Within B3LYP-D4/C-PCM with no outer waters, [In(C2O4)(H2O)4]+ in water (octahedral, singlet, ligand bound by 2 carboxyl O; ligand, in any protonation state: oxalate) is found to have a highest harmonic vibrational frequency of 3796 1/cm. Within B3LYP-D4/C-PCM with no outer waters, [Ce(H2PO4)(H2O)7]²⁺ dissolved in water (square antiprismatic, doublet, ligand bound by 1 phosphoryl O, protonated at phosphoryl O ×2; ligand, in any protonation state: phosphate) is found to have a highest harmonic vibrational frequency of 3839 1/cm.